Calculated properties

Formula  Symmetry  System  Theory  Remark  Result  measured
Y2O3  R-3c  at 2 GPa  GLLB-SC  -  calculated energy gap 8.2 eV  Y2O3 (cubic, Ia-3) at ambient pressure: band gap 5.6 eV
YHf2Ta  Pmm2  -  optB88-vdW  doubtful: it includes the strain energy of another functional's geometry  formation energy per atom 0.2 eV atom⁻¹  -
AuIn  Fm-3m  -  r²SCAN+rVV10  doubtful  avg. Fermi velocity vF 14.14 10⁵ m/s  -
C2N2Nb3Ta  Cm, #8  -  PET-OMat-S (machine-learned potential)  without LO-TO splitting  top zone-centre optical mode 692 cm⁻¹  -